First-principles data

[HSE06-D3//r2SCAN+rVV10] Hf(OEt)4 adsorbed on bare Cu2O(111), coverage 0.81 per nm², intact (remark: not checked against measurements; counts from the monomer, though the vapour can be largely dimers): electronic adsorption energy ΔE_ads, exothermic negative = -4.15 eV
[RPBE-D3//r2SCAN+rVV10] SiMe3F adsorbed on bare Ge(100), with buckled dimers (p(2×2)), coverage 0.78 × 10¹⁴ cm⁻², molecular state (remark: the same calculation in r2SCAN+rVV10 missed its lab check): electronic adsorption energy ΔE_ads, exothermic negative = -0.36 eV
[r2SCAN+rVV10] SiMe3F adsorbed on fluorinated α-Al2O3(0001), with 15.3 bridging F per nm², coverage 0.73 × 10¹⁴ cm⁻², molecular state (remark: not checked against measurements): electronic adsorption energy ΔE_ads, exothermic negative = -0.33 eV
[r2SCAN+rVV10//rev-vdW-DF2] SiH3F(ads) on Si-terminated TiSi2(111), C54 phase (remark: the same calculation in rev-vdW-DF2 missed its lab check; some starts fell apart, so it may be short-lived): adsorbate binding energy (negative = attractive) = -0.50 eV, ΔEf (vs. HF(g), SiH4(g), H2(g)) = -1.66 eV
[rev-vdW-DF2//r2SCAN+rVV10] hexafluorobutadiene adsorbed on bare monoclinic HfO2(-111), coverage 0.76 × 10¹⁴ cm⁻², molecular state (remark: not checked against measurements; at best metastable, as a reacted form is lower in r2SCAN+rVV10): electronic adsorption energy ΔE_ads, exothermic negative = -1.53 eV
[RPBE-D3//r2SCAN+rVV10] CO on clean β-Si3N4(0001), coverage 0.67 × 10¹⁴ cm⁻², molecular state (remark: not checked against measurements; the surface is metastable, as it has a lower form): electronic adsorption energy ΔE_ads, exothermic negative = -1.56 eV
[rev-vdW-DF2//r2SCAN+rVV10] SiH2(NHtBu)2 adsorbed on amorphous SiO2 with 4.1 OH per nm², coverage 0.69 × 10¹⁴ cm⁻², molecular state (remark: the same calculation in r2SCAN+rVV10 missed its lab check; one small patch, and a learned potential made the glass; the surface is metastable, as it has a lower form): electronic adsorption energy ΔE_ads, exothermic negative = -1.16 eV
[rev-vdW-DF2] Al(CH3CH(CH2)CH3)2(dmap) adsorbed on Al/Ni-terminated NiAl(110), dmap: 1-dimethylamino-2-propoxide (remark: this method missed its lab check): adsorbate binding energy (negative = attractive) = -1.83 eV, formation energy with Al(s), CH4(g), H2O(g), NH3(g) and H2(g) as reference species = 6.25 eV
[RPBE//rev-vdW-DF2] SiH3N(C(CH3)(NCH3))(CH3) adsorbed on Si-terminated MnP-type RhSi(011) (axes b < a < c) (remark: the same calculation in rev-vdW-DF2 missed its lab check; some starts fell apart, so it may be short-lived): adsorbate binding energy (negative = attractive) = -0.13 eV, formation energy ΔEf with respect to gaseous CH4, NH3, SiH4 and H2 = 5.14 eV
[rev-vdW-DF2//r2SCAN+rVV10] pyrrole adsorbed on Si0.5Ge0.5(100)-(2×1), with one H on each dimer atom, coverage 0.82 per nm², intact (remark: not checked against measurements; one random arrangement of the alloy): electronic adsorption energy ΔE_ads, exothermic negative = -0.31 eV
[r2SCAN+rVV10] TiCl4 adsorbed on graphite(0001), coverage 0.77 per nm², intact (remark: not checked against measurements): electronic adsorption energy ΔE_ads, exothermic negative = -0.46 eV
[rev-vdW-DF2] acetic acid adsorbed on bare Ti(0001), coverage 0.84 per nm², intact (remark: the same calculation in r2SCAN+rVV10 missed its lab check; the program warned about an electronic state; at best metastable, as a reacted form is lower in r2SCAN+rVV10): electronic adsorption energy ΔE_ads, exothermic negative = -2.78 eV
[optB88-vdW//rev-vdW-DF2] Si3H8 on a ScSi(010) surface terminated by both Sc and Si atoms (indexed with c < a < b) (remark: the same calculation in rev-vdW-DF2 missed its lab check; some starts fell apart, so it may be short-lived): adsorbate binding energy (negative = attractive) = -2.22 eV, formation energy referenced to gas-phase SiH4 and H2 = -2.03 eV
[vdW-DF2] (3-aminopropyl)triethoxysilane adsorbed on TiN(111), with a full layer of O in the places of the next N, coverage 0.68 × 10¹⁴ cm⁻², molecular state (remark: not checked against measurements; an idealized termination; a bond of the surface opens): electronic adsorption energy ΔE_ads, exothermic negative = -2.31 eV
[RPBE] atomic Br adsorbed on bare Ir(111), coverage 0.98 per nm² (remark: the same calculation in r2SCAN+rVV10 missed its lab check): electronic adsorption energy ΔE_ads, exothermic negative = -2.39 eV, adsorption energy referenced to half a gas-phase Br2 molecule = -1.27 eV
[r2SCAN+rVV10] Hf(MeCp)2Me(OMe) adsorbed on hydroxylated monoclinic ZrO2(-111), with 4.5 bridging OH per nm², coverage 0.75 × 10¹⁴ cm⁻², molecular state (remark: not checked against measurements): electronic adsorption energy ΔE_ads, exothermic negative = -1.63 eV
[optB88-vdW//rev-vdW-DF2] SiCl3OC(CH3)(CHC(CH3)(O)) adsorbed on Ru/Si-terminated CsCl-type RuSi(110) (remark: the same calculation in rev-vdW-DF2 missed its lab check; a lower, chelated state may have been missed): adsorbate binding energy (negative = attractive) = -1.33 eV, ΔEf (references: CH4(g), H2O(g), SiH4(g), HCl(g), H2(g)) = 0.95 eV
[RPBE//rev-vdW-DF2] CH(SiH3)CHCHCHCH ring adsorbed on Ni/Si-terminated NiSi(111) (remark: the same calculation in rev-vdW-DF2 missed its lab check): adsorbate binding energy (negative = attractive) = -0.54 eV, ΔEf (vs. SiH4(g), CH4(g), H2(g)) = 6.14 eV
[r2SCAN+rVV10//rev-vdW-DF2] MoI4(ads) on Mo3Si(110) with Si termination (remark: the same calculation in rev-vdW-DF2 missed its lab check): adsorbate binding energy (negative = attractive) = -3.80 eV, formation energy (reference species: Mo(s), HI(g), H2(g)) = -5.16 eV
[vdW-DF2] ZnMe2 adsorbed on bare W(110), coverage 0.88 × 10¹⁴ cm⁻², molecular state (remark: the same calculation in r2SCAN+rVV10 missed its lab check; at best metastable, as a reacted form is lower in r2SCAN+rVV10): electronic adsorption energy ΔE_ads, exothermic negative = -0.62 eV
[rev-vdW-DF2] CO on O-precovered Rh(111) (4.0 O/nm²), periodic surface cell of 1.01 square nanometres (remark: this method missed its lab check on clean surfaces; the search may have missed a lower arrangement of the layer): adsorbate binding energy (negative = attractive) = -1.92 eV, adsorption energy difference from the bare surface (positive if weaker) = 0.18 eV
[RPBE//rev-vdW-DF2] CH3NH2 adsorbed on Si-terminated NbSi2(10-12) (remark: the same calculation in rev-vdW-DF2 missed its lab check; the surface itself rearranges): adsorbate binding energy (negative = attractive) = -0.42 eV, ΔEf (vs. CH4(g), NH3(g), H2(g)) = 0.74 eV
[r2SCAN+rVV10] NMe3 adsorbed on bare Ru(0001), coverage 0.99 per nm², intact (remark: this method missed its lab check): electronic adsorption energy ΔE_ads, exothermic negative = -1.54 eV
[optB88-vdW//rev-vdW-DF2] atomic I adsorbed on Ni-terminated δ-Ni2Si(100) (axes b < a < c) (remark: the same calculation in rev-vdW-DF2 missed its lab check): adsorbate binding energy (negative = attractive) = -3.06 eV, formation energy referenced to gas-phase HI and H2 = -1.98 eV